| crystal | case | theory | remark | result |
|---|---|---|---|---|
| a-SiO2 with an OH site density of 4.1 sites/nm² | reaction O-H* + RuO4 → O-RuO3(OH)* at a full inhibitor layer of HCOOH (bound by HCOOH + OH* → CHO2* + H2O; 4.1 per nm²), less one molecule per cell,, surface cell area 1.45 nm², p = 10 Pa | transition-state theory on r²SCAN+rVV10 | not checked against measurements; one patch of a glass that a learned potential made; the slab has a lower form; with estimated vibrations | log10 of the prefactor of the reaction from the adsorbed state in s⁻¹ (250 °C) 11.2; log10 of the rate constant of the reaction from the adsorbed state in s⁻¹ (250 °C) -3.4 |
| bare Mo(110) | reaction TaCl5 → TaCl4* + Cl* at a full inhibitor layer of aniline (bound by aniline → C6H6N* + ½ H2; 2.6 per nm²), 1.54 nm² cell, gas at 10 Pa | transition-state theory on r²SCAN+rVV10 | not checked against measurements; an unconfirmed saddle; the inhibitors move aside, over an unknown barrier; with estimated vibrations | log10 of the prefactor of the reaction from the adsorbed state in s⁻¹ (400 °C) 13.2; log10 of the rate constant of the reaction from the adsorbed state in s⁻¹ (400 °C) -0.9 |
| clean Cu(111) | reaction HfCp(NMe2)3 → Hf(C5H5)(NMe2)2* + NMe2* (HfCp(NMe2)3 = (cyclopentadienyl)tris(dimethylamido)hafnium) at a full inhibitor layer of pyridine (bound by pyridine → C5H4N* + ½ H2; 4.7 per nm²), surface cell area 1.48 nm², p = 10 Pa | transition-state theory on r²SCAN+rVV10 | not checked against measurements; a surface atom is drawn up, over an unknown barrier; from a constrained structure, not a true saddle; with estimated vibrations | log10 of the prefactor of the reaction from the adsorbed state in s⁻¹ (250 °C) 9.8; log10 of the rate constant of the reaction from the adsorbed state in s⁻¹ (250 °C) -26.8 |
| a-Al2O3 with an OH site density of 7.2 sites/nm² | reaction O-H* + MoO2Cl2 → O-MoO2Cl* + HCl at a full inhibitor layer of methanesulfonic acid (bound by MeSO3H + OH* → CH3SO3* + H2O; 3.6 per nm²), surface cell area 1.11 nm², p = 10 Pa | transition-state theory on r²SCAN+rVV10 | not checked against measurements; one patch of a glass that a learned potential made; the slab has a lower form; with estimated vibrations | log10 of the prefactor of the reaction from the adsorbed state in s⁻¹ (400 °C) 13.2; log10 of the rate constant of the reaction from the adsorbed state in s⁻¹ (400 °C) -1.4 |
| bare Ru(0001) | reaction Hf(NMe2)4 → Hf(NMe2)3* + NMe2* (Hf(NMe2)4 = tetrakis(dimethylamido)hafnium) at a full inhibitor layer of butanoic acid (bound by nPrCOOH → C4H7O2* + ½ H2; 6.3 per nm²), 1.57 nm² cell, gas at 10 Pa | transition-state theory on r²SCAN+rVV10 | not checked against measurements; a structure isn't fully relaxed; a surface atom is drawn up, over an unknown barrier; from a constrained structure, not a true saddle; the inhibitors move aside, over an unknown barrier; with estimated vibrations | log10 of the prefactor of the reaction from the adsorbed state in s⁻¹ (250 °C) 8.6; log10 of the rate constant of the reaction from the adsorbed state in s⁻¹ (250 °C) -62.1 |
| Si(100)-(2×1), with one H on each dimer atom | reaction Si-H* + Hf(NEtMe)4 → Si-NEtMe* + HfH(NEtMe)3 (Hf(NEtMe)4 = tetrakis(ethylmethylamido)hafnium), 1.18 nm² cell, gas at 10 Pa | transition-state theory on r²SCAN+rVV10 | this method missed its lab check on sticking probabilities; a higher saddle may lie on the way; an unconfirmed saddle; crowded by its periodic images; from a constrained structure, not a true saddle; with estimated vibrations | log10 of the prefactor of the reaction from the adsorbed state in s⁻¹ (250 °C) 11.0; log10 of the rate constant of the reaction from the adsorbed state in s⁻¹ (250 °C) 1.1 |
| a-Si3N4 slab terminated by NH2 (4.3 nm⁻²) and NH (4.3 nm⁻²) | reaction Mo(CO)6 → MoC6O6(NH2)* (in which the surface's Si-N bond parts, with what it took from the surface in brackets) at a full inhibitor layer of acetylacetone (enol) (bound by Hacac + NH2* → C5H7O2* + NH3; 3.4 per nm²), surface cell area 1.16 nm², p = 10 Pa | transition-state theory on r²SCAN+rVV10 | not checked against measurements; from a constrained structure, not a true saddle; its edge-sharing tetrahedra may be unusually reactive; one patch of a glass that a learned potential made; the slab has a lower form; with estimated vibrations | log10 of the prefactor of the reaction from the adsorbed state in s⁻¹ (250 °C) 12.2; log10 of the rate constant of the reaction from the adsorbed state in s⁻¹ (250 °C) -29.9 |
| clean (100)-oriented TiN surface | reaction Hf(NMe2)4 → C8H23HfN4* + H* (by C-H scission, on the surface's metal atoms; Hf(NMe2)4 = tetrakis(dimethylamido)hafnium) at a full inhibitor layer of butanethiol (bound by BuSH → C4H9S* + ½ H2; 5.6 per nm²), less one molecule per cell,, surface cell area 1.78 nm², p = 10 Pa | transition-state theory on r²SCAN+rVV10 | not checked against measurements; from a constrained structure, not a true saddle; its electronic state is in doubt; the reference layer relaxed to a lower form; with estimated vibrations | log10 of the prefactor of the reaction from the adsorbed state in s⁻¹ (250 °C) 7.8; log10 of the rate constant of the reaction from the adsorbed state in s⁻¹ (250 °C) -23.4 |
| a-Ta2O5 with an OH site density of 4.7 sites/nm² | reaction MoCl5 → MoCl4* + Cl* at a full inhibitor layer of acetic acid (bound by AcOH + OH* → C2H3O2* + H2O; 3.9 per nm²), surface cell area 1.27 nm², p = 10 Pa | transition-state theory on r²SCAN+rVV10 | not checked against measurements; a lower path may exist; from a constrained structure, not a true saddle; one patch of a glass that a learned potential made; the reference layer relaxed to a lower form; the slab has a lower form; the top may be a constrained point on the way into the layer; with estimated vibrations | log10 of the prefactor of the reaction from the adsorbed state in s⁻¹ (400 °C) 12.5; log10 of the rate constant of the reaction from the adsorbed state in s⁻¹ (400 °C) 2.0 |
| clean W(110) | reaction [C8H18O3P]* + Mo(CO)6 → [C8H18O3P]Mo(CO)5* + CO at a full inhibitor layer of octylphosphonic acid (bound by OctPO3H2 → PC8H18O3* + ½ H2; 5.4 per nm²), less one molecule per cell,, surface cell area 1.48 nm², p = 10 Pa | transition-state theory on r²SCAN+rVV10 | not checked against measurements; from a constrained structure, not a true saddle; the reference layer relaxed to a lower form; with estimated vibrations | log10 of the prefactor of the reaction from the adsorbed state in s⁻¹ (250 °C) 10.0; log10 of the rate constant of the reaction from the adsorbed state in s⁻¹ (250 °C) -39.2 |
| bare Co(0001) | reaction [C2H3O2]* + Hf(NMe2)4 → NMe2* + [C2H3O2]Hf(NMe2)3* (Hf(NMe2)4 = tetrakis(dimethylamido)hafnium) at a full inhibitor layer of acetic acid (bound by AcOH → C2H3O2* + ½ H2; 6.8 per nm²), less one molecule per cell,, 1.47 nm² cell, gas at 10 Pa | transition-state theory on r²SCAN+rVV10 | not checked against measurements; an upper limit; from a constrained structure, not a true saddle; the true top may be higher; with estimated vibrations | log10 of the prefactor of the reaction from the adsorbed state in s⁻¹ (250 °C) 9.9; log10 of the rate constant of the reaction from the adsorbed state in s⁻¹ (250 °C) -7.5 |
| a-TiO2 with an OH site density of 4.1 sites/nm² | reaction [C4H9S]* + HfCl4 → Cl* + [C4H9S]HfCl3* at a full inhibitor layer of butanethiol (bound by BuSH + OH* → C4H9S* + H2O; 2.7 per nm²), less one molecule per cell,, surface cell area 1.46 nm², p = 10 Pa | transition-state theory on r²SCAN+rVV10 | not checked against measurements; from a constrained structure, not a true saddle; one patch of a glass that a learned potential made; the constraint may raise the top; the top lies beyond the product, and no barrier on the way was located; with estimated vibrations | log10 of the prefactor of the reaction from the adsorbed state in s⁻¹ (250 °C) 13.1 |
| a-HfO2 with an OH site density of 6.7 sites/nm² | reaction O-H* + HfCp2Cl2 → O-Hf(C5H5)2Cl* + HCl (HfCp2Cl2 = dichlorobis(cyclopentadienyl)hafnium) at a full inhibitor layer of aniline (bound by aniline + OH* → C6H6N* + H2O; 4.2 per nm²), surface cell area 1.19 nm², p = 10 Pa | transition-state theory on r²SCAN+rVV10 | not checked against measurements; from a constrained structure, not a true saddle; one patch of a glass that a learned potential made; with estimated vibrations | log10 of the prefactor of the reaction from the adsorbed state in s⁻¹ (250 °C) 13.4; log10 of the rate constant of the reaction from the adsorbed state in s⁻¹ (250 °C) -29.2 |
| amorphous WO3 with 4.1 OH per nm² (a model of tungsten's native oxide) | reaction [C2H3O2]* + Ru(tmm)(CO)3 → [C2H3O2]Ru(tmm)(CO)2* + CO (Ru(tmm)(CO)3 = tricarbonyl(trimethylenemethane)ruthenium) at a full inhibitor layer of acetic acid (bound by AcOH + OH* → C2H3O2* + H2O; 3.4 per nm²), less one molecule per cell,, 1.46 nm² cell, gas at 10 Pa | transition-state theory on r²SCAN+rVV10 | not checked against measurements; an unconfirmed saddle; one patch of a glass that a learned potential made; with estimated vibrations | log10 of the prefactor of the reaction from the adsorbed state in s⁻¹ (250 °C) 13.0; log10 of the rate constant of the reaction from the adsorbed state in s⁻¹ (250 °C) -6.2 |
| H-terminated Ge(100)-(2×1), one H per surface dimer atom | reaction Ge-H* + Ge2H6 → Ge-GeH3* + GeH4, surface cell area 1.28 nm², p = 10 Pa | transition-state theory on r²SCAN+rVV10 | this method missed its lab check on sticking probabilities; a lower path may exist; with estimated vibrations | log10 of the prefactor of the reaction from the adsorbed state in s⁻¹ (250 °C) 12.3; log10 of the rate constant of the reaction from the adsorbed state in s⁻¹ (250 °C) -8.2 |
| clean Pt(111) | reaction Hf(NEtMe)4 → Hf(NEtMe)3* + NEtMe* (Hf(NEtMe)4 = tetrakis(ethylmethylamido)hafnium), surface cell area 1.07 nm², p = 10 Pa | transition-state theory on r²SCAN+rVV10 | this method missed its lab check on sticking probabilities; crowded by its periodic images; its electronic state is in doubt; the saddle may be that of another motion | log10 of the prefactor of the reaction from the adsorbed state in s⁻¹ (250 °C) 14.4; log10 of the rate constant of the reaction from the adsorbed state in s⁻¹ (250 °C) 8.0 |